Simulation summary

[RPBE//r²SCAN+rVV10] Ge(111) whose top-layer Ge atoms each carry one H, etch step (*Ge)GeCl3 + Cl(g) → *Ge• + GeCl4(g) (Cl• breaking the last Ge-Ge back bond; once the site has reacted with 2 HCl), 1.25 nm² supercell (remark: r2SCAN+rVV10 missed its lab check on barriers; a barrierless path may exist; its electronic state is in doubt; semilocal DFT tends to lower or remove radicals' barriers): reverse barrier (from the adsorbed products) = 2.62 eV, overall barrier (largest rise from any state to a later one, desorption included) = 0.26 eV
[r2SCAN] 4H-SiC, pair made of carbon on the silicon site and a magnesium substitutional on silicon, hexagonal and quasi-cubic Si sites, net spin 2 μB at charge 0 and 1 μB at charge -1, metastable configuration at charge -1 (remark: the spin is unsure; such energies were too low in their lab check): vertical emission energy if radiative (electron capture at charge 0) = 1.85 eV, vertical photoionization energy (electron release from charge -1) = 2.33 eV, vertical emission energy if radiative (hole capture at charge -1) = 0.28 eV, vertical photoionization energy (hole release from charge 0) = 0.75 eV
[PBEsol on HSE06 geometries] all-amorphous ZrO₂-on-Al₂O₃ stack, interstitial H (charge +1; 5.1 Å into the amorphous ZrO2 from the interface; nearest its centre are H at 0.0 Å, O at 1.0 Å and O at 2.0 Å) in a stack (remark: atoms' shifts narrowly missed their lab check; one small model of the interface; includes a wider rearrangement of the stack): initial-state O 1s binding-energy shift caused by the defect (mean over 2 atoms 2.8 Å from the defect's centre) = 0.06 eV, initial-state Zr 3d binding-energy shift caused by the defect (one atom 2.9 Å from the defect's centre) = 0.10 eV, initial-state O 1s binding-energy shift caused by the defect (one atom 3.2 Å from the defect's centre) = 0.09 eV, initial-state Zr 3d binding-energy shift caused by the defect (mean over 2 atoms 3.3 Å from the defect's centre) = 0.06 eV, initial-state O 1s binding-energy shift caused by the defect (one atom 3.5 Å from the defect's centre, the lower in value of 2 sorts there) = 0.03 eV, initial-state O 1s binding-energy shift caused by the defect (one atom 3.5 Å from the defect's centre, the higher in value of 2 sorts there) = 0.22 eV
[HSE06 on r²SCAN geometries] amorphous multicomponent oxide with In, Ga and Zn cations in a mole ratio of 1:3:6, Zn atom (bonded to 4 O; 2.03 Å from the defect) at an O vacancy (charge +2; the missing O was bonded to 1 Ga and 3 Zn; nearest metals Zn at 2.0 Å, Zn at 2.5 Å, Zn at 2.8 Å, Zn at 2.8 Å and Ga at 3.0 Å) (remark: such values missed their lab check; a learned potential made the glass; includes a lasting rearrangement of the glass): quadrupole coupling C_Q of ⁶⁷Zn = 36.2 MHz